DFT results

Q: What does B2GP-PLYP-D3(BJ)//ωB97X-D3(BJ) give for gaseous CHF=CH (name: 2-fluorovinyl radical) (remark: not checked against measurements)?
A: The VIE is 10.63 eV, the adiabatic ionization energy (rearranged cation) is 8.65 eV, the vertical electron affinity (VEA) is 0.92 eV and the anion VDE is 2.15 eV.

Task: estimate the r2SCAN result for an O atom (bonded to 2 In and 1 Zn; to 2 In and 2 Zn without the defect; 3.75 Å from the defect) at an O vacancy holding one H (charge +1; as H on metal; the missing O was bonded to 2 In and 2 Zn; nearest metals Zn at 2.0 Å, In at 2.2 Å, Zn at 2.2 Å, In at 2.3 Å and Ga at 3.7 Å) in amorphous In-Ga-Zn oxide (In:Ga:Zn = 5:1:6) (remark: not checked against measurements; a learned potential made the glass; without the cell's charged background, about 0.2 eV higher per unit of positive charge; with the core hole its sign may differ).
Answer: O 1s binding energy shift in the initial-state approximation, relative to the O mean in the pristine film -0.04 eV and initial-state chemical shift of the O 1s XPS binding energy from the same atom's defect-free value 0.11 eV

Task: estimate the DD-r2SCAN result for the V_O–V_In pair in ZnGaInO4 in P2/m (In and O sites in an ordered cation arrangement, the In site with 6 O neighbours (mean distance 2.19 Å), the O site with 3 In + 1 Zn (mean distance 2.12 Å), net moment of 1 μB in charge state 0 and 0 μB in charge state -1).
Answer: mass-weighted lattice relaxation ΔQ between the 0 and -1 charge states 3.04 amu^½ Å and peak atomic displacement for the 0/-1 charge-state pair 0.19 Å

Task: estimate the DD-r2SCAN result for interstitial Ru in monoclinic HfO2 in P21/c (in its lowest form at each charge) (remark: the supercell may bias an open shell's anisotropy; not checked against measurements).
Answer: lowest of the three principal elastic dipole components, charge +1, Fermi level pinned to the VBM (positive = lattice dilation) 4.2 eV, intermediate principal value of the force dipole tensor (elastic dipole, positive for dilation of the crystal) in the +1 charge state, EF at the valence band top 12.1 eV and maximum eigenvalue of the elastic dipole tensor Pij for q = +1 and EF = E_VBM (positive = expansive) 17.3 eV

Q: What does r2SCAN give for one impact of a neutral 6.8 eV Xe atom on clean (111)-oriented platinum surface (at peak projectile force in an impact at 45° to the surface normal on a slab at 0 K, incoming line at perpendicular distances of 1.69 and 0.41 Å from two uppermost Pt atoms) (remark: not checked against measurements; one trajectory, not a mean)?
A: The potential energy change ΔE_pot from the resting slab and far-off projectile is 2.12 eV.

Task: estimate the r2SCAN+rVV10 result for the reaction Si-O + HCl → Si-Cl + H-O of one molecule with one Si-O bond in organosilicate glass (SiCOH) with CH3/Si = 1/3 (Si30C10O55H30 model) (for one 1.62 Å Si–O bond chosen for its low-energy transition state, attacked Si coordinated by 4 O, leaving O by 2 Si, Si–O–Si angle 122°) (remark: not checked against measurements; the glass is a bond-switching model).
Answer: encounter complex energy relative to the infinitely separated molecule and glass -0.40 eV

Q: What does ωB97M-V//r2SCAN+rVV10 give for the etch step *Ti + *OH + HCl(g) → *Ti-Cl + H2O(g) (HCl turning OH into H2O, with its Cl going to Ti; once the site has reacted with 1 HCl) on bare tetragonal SrTiO3(001), TiO2-ended (1.21 nm² cell) (remark: not checked against measurements; a better way to the gas may need less)?
A: The product desorption energy is 1.36 eV.

Q: What does ωB97M-V//ωB97X-D3(BJ) give for the Au⁺ + H + 2e⁻ channel of gas-phase AuH electron ionization (remark: not checked against measurements; unsure, as CCSD(T) disagrees)?
A: The 0 K thermochemical limit for the reaction is 11.86 eV.

Task: estimate the PBEsol result for diffusion of interstitial hydrogen in θ-Al2O3 in C2/m (path: the lowest for long-range travel along one line, charge +1) (remark: not checked against measurements).
Answer: lowest principal value of the elastic dipole difference, saddle point minus orientation-averaged ground state (positive = expansive) -5.8 eV, second-largest eigenvalue of the migration dipole tensor P_sad − ⟨Pgs⟩, ground state averaged over its orientations, positive sign for dilation -0.5 eV and largest principal value of the saddle-point elastic dipole tensor relative to the orientationally averaged ground-state dipole tensor (positive for lattice expansion) 0.8 eV

Q: What does rev-vdW-DF2 give for SiH3SiH adspecies on the Si termination of NiSi2(111) (remark: this method missed its lab check)?
A: The ΔEf [SiH4(g)/H2(g) reference] is -0.50 eV.

Task: estimate the r2SCAN + T-matrix and Boltzmann transport result for the point defect Hf_C in diamond (C) (neutral, defect concentration 1 × 10²⁰ cm⁻³) (remark: this method missed its lab check).
Answer: relative decrease in lattice thermal conductivity κL at room temperature 86 % and increase in inverse thermal conductivity at room temperature 2.6 m K/kW

Task: estimate the scalar-relativistic r2SCAN result for an isolated pair of neutral Zn atoms (lowest electronic state found, spin-unrestricted).
Answer: expectation value of S² at a separation of 0.25 Å 2.00, expectation value of S² at a separation of 0.3 Å 2.00, expectation value of S² at a separation of 0.35 Å 2.00, expectation value of S² at a separation of 0.4 Å 2.00, expectation value of S² at a separation of 0.45 Å 2.00 and expectation value of S² at a separation of 0.5 Å 2.01

Task: estimate the r2SCAN+rVV10//rev-vdW-DF2 result for the reaction of adsorbed Al(CH3CH(CH2)CH3)3 with adsorbed IrCl(CO)3 to give adsorbed Al(CH3CH(CH2)CH3)3Cl and Ir(CO)3 on the Al/Ir-terminated (110) surface of IrAl (remark: this method puts whole depositions too far uphill; a bond is so stretched that an adsorbate may be little more than its pieces).
Answer: energy of reaction with all species adsorbed separately -0.30 eV

Q: What does r2SCAN+rVV10 + harmonic transition-state theory on rescaled rev-vdW-DF2 geometries and vibrations give for N diffusion into the Rh(110) surface (1.6 N/nm², most stable site at depth ≤ 2.15 Å → most stable site at 2.15–4.3 Å depth) (remark: run without spin, though it may be magnetic)?
A: The log₁₀ k (T = 200 °C, k in s⁻¹) is -12.0, the log₁₀ k (T = 300 °C, k in s⁻¹) is -7.7 and the log₁₀ k (T = 400 °C, k in s⁻¹) is -4.6.

Q: What does ωB97M-V/SMD//B3LYP-D4 give for the aqueous cleavage of the Si-O bond of Si(OH)2(O⁻)-OSiH3 (a cluster model of SiO2 in an alkali) by HF2⁻ (associative attack at 1 molar etchant, with 3 more water molecules included explicitly) (remark: this method missed its lab check; continuum solvation is poor at so high a charge)?
A: The relative Gibbs energy of the pre-reactive complex (25 °C, separated reactants as zero) is -32.0 kJ/mol, the relative Gibbs energy of TS1 (Si-F formation, 25 °C, separated reactants taken as zero) is 2.5 kJ/mol, the Gibbs free energy of the intermediate (adduct) relative to the separated reactants at 25 °C is -12.8 kJ/mol, the relative free energy of TS2 at 25 °C (Si-O cleavage, separated reactants taken as zero) is 24.5 kJ/mol and the ΔGPC relative to isolated reactants (T = 25 °C) is -14.6 kJ/mol.

Q: What does scalar-relativistic LDA give for an isolated pair of neutral S and Cl atoms (lowest electronic state found, classical scattering by the repulsive part of the potential, by centre-of-mass energy) (remark: not checked against measurements)?
A: The transport cross section at 100 eV is 3.21 Å², the transport cross section at 300 eV is 1.83 Å², the transport cross section at 1000 eV is 0.794 Å² and the transport cross section at 3000 eV is 0.340 Å².

Q: What does PBEsol + Boltzmann transport with a constant mean free path give for SnCdLi2 in Fm-3m (r²SCAN geometry) (remark: not checked against measurements; the lattice has imaginary phonons at 295 K in one or more functionals)?
A: The orbital magnetoresistance with the field perpendicular to the current (three-axis average, field × mean free path = 100 T nm) is 1.2 %, the orbital magnetoresistance with the field perpendicular to the current (three-axis average, field × mean free path = 1000 T nm) is 38 %, the ordinary (orbital) longitudinal magnetoresistance averaged over three axes at a field–mean-free-path product of 100 T nm is 0.88 % and the ordinary (orbital) longitudinal magnetoresistance averaged over three axes at a field–mean-free-path product of 1000 T nm is 17 %.

Q: What does r2SCAN+rVV10 give for AlN(10-10), with one NH2 on each top Al and one H on each top N, after replacing 6.5 NH2 per nm² by F (periodic surface cell, 0.93 nm² in area) (remark: from a provisional projection)?
A: The ⟨ICOHP⟩ of intact Al–N back bonds, before modification, surface Al sites taking up 1 added F is -5.41 eV and the bond-averaged ICOHP for intact back bonds from surface Al with 1 added F to neighboring N, after modification is -5.44 eV.

Q: What does r2SCAN+rVV10 give for PH3 adsorbate on a clean GaN(10-10) substrate (undissociated, 1.01 molecules/nm²)?
A: The Bader charge on the adsorbate (net, positive for electron loss) is 0.16 e and the adsorption-induced vacuum level shift is -0.85 eV.

Q: What does ωB97X-D3(BJ) give for the formation of RhH(NH2)Cl(CO) from RhCl(CO) and NH3 by gas-phase oxidative addition?
A: The Hirshfeld charge on Rh in the product is 0.41 e.

Task: estimate the harmonic transition-state theory on RPBE//rev-vdW-DF2 result for BCl3* dissociation to BCl2* + Cl* at the (111) surface of iridium.
Answer: decadic logarithm of the forward rate coefficient in s⁻¹ at 200 °C 11.9, decadic logarithm of the forward rate coefficient in s⁻¹ at 300 °C 12.1, decadic logarithm of the forward rate coefficient in s⁻¹ at 400 °C 12.3, log10 of the backward rate constant in site⁻¹ s⁻¹ at 300 °C and unit coverages 7.9 and log₁₀ of the surface reaction probability per collision from the gas phase at 300 °C -5.2

Q: What does r2SCAN give for LuAu4 in I4/m (r2SCAN structure)?
A: The ⟨vF⟩ is 9.16 ×10⁵ m/s.

Q: What does PBEsol give for wz-GaN:Li,Nb with 8.33% Li and 8.33% Nb as percentages of all cation sites (fully relaxed Ga40Li4Nb4N48 supercell, one special quasi-random structure) (remark: not checked against measurements)?
A: The longitudinal sound velocity v33^D is 6.94 km/s.

Q: What does r2SCAN give for the V_N–C_Si pair in beta-Si3N4 (energetically preferred configuration in each charge state) (remark: not checked against measurements)?
A: The (3+/+) transition level above the valence band is 0.15 eV, the ∂(ε(+3/+1) − E_VBM)/∂P is -26 meV/GPa and the linear pressure coefficient of E_CBM − ε(+3/+1) is 40 meV/GPa.

Task: estimate the RPBE//r2SCAN+rVV10 result for the reaction Cl* + H* → HCl(g) (recombinative desorption) at neighbouring atoms of two dimers in one row (Ge-Cl and Ge-H) on otherwise clean Ge(001)-2×1 in which the first atom's dimer partner is one Sn atom (slab model with a 2.56 nm² lateral cell) (remark: r2SCAN+rVV10 missed its lab check on barriers).
Answer: reaction barrier 1.21 eV, Eb,rev referenced to the adsorbed products 0.06 eV and energetic span of the reaction path, desorption included (largest rise from any state to a later one) 1.21 eV

Task: estimate the PBE0-D3(BJ)//ωB97X-D3(BJ) result for Cl-atom loss on electron ionization of gaseous WCl3 (products: WCl2⁺ + Cl + 2 e⁻) (remark: not checked against measurements).
Answer: 0 K thermochemical limit for the reaction 12.45 eV

Q: What does transition-state theory on rev-vdW-DF2//r2SCAN+rVV10 give for the reaction O-H* + PO(OMe)3 → O-PO(OMe)2* + MeOH (first ligand exchange) on alpha-cristobalite SiO2 (101) surface, single silanol coverage 4.9 /nm² (slab model with a 1.63 nm² lateral cell) (remark: r2SCAN+rVV10 missed its lab check on barriers)?
A: The log k (base 10, s⁻¹) referenced to the adsorbed state, T = 400 °C is -1.7.

Q: What does LDA give for La-doped wurtzite AlN with La on 25% of cation sites, confined to alternate (0001) planes (single-domain configuration, supercell of Al36La12N48, σij = 0 for all components) (remark: the same calculation in r2SCAN+rVV10 missed its lab check)?
A: The piezoelectric charge constant d33 is 5.4 pm/V, the piezoelectric charge constant d31 is -2.8 pm/V, the piezoelectric charge constant d15 is -22.1 pm/V and the thin-film piezoelectric coefficient d33,f along c, substrate-clamped is 3.44 pm/V.

Q: What does HSE06 give for N_O in W(110)/m-HfO2(010)/W(110) (O excess of 5.6 nm⁻²) (N = 9.4×10¹³ cm⁻², m-HfO2 site coordinated to 3 Hf, 9.0 Å from the electrode's outermost plane at interface 1) (remark: one site in one model; the defect moves or rebonds away from this site; includes a wider rearrangement of the stack; not checked against measurements)?
A: The ΔEf at the gate-electrode Fermi level, N2 and O2 molecules as references is 3.75 eV.

Task: estimate the rev-vdW-DF2 result for the surface reaction Al(C2H5)(ads) + H(ads) → Al(ads) + C2H6(ads) on Al/Rh-terminated RhAl(110) (remark: this method puts whole depositions too far uphill).
Answer: energy of reaction with all species adsorbed separately 0.57 eV

Task: estimate the r2SCAN-D4//PBE0-D3(BJ) result for the gas-phase reaction AlH2F → AlH2 + F (remark: not checked against measurements).
Answer: ΔrH(298 K) 646.9 kJ/mol

Task: estimate the r2SCAN+rVV10 result for O2 adsorption on hydroxylated hexagonal La2O3(0001), OH coverage 10.0 nm⁻² (undissociated, 0.83 molecules/nm²) (remark: not checked against measurements; one of several forms of this termination; the surface is metastable, as it has a lower form).
Answer: adsorption energy, defined as E(adsorbate/surface) − E(surface) − E(free adsorbate) -0.23 eV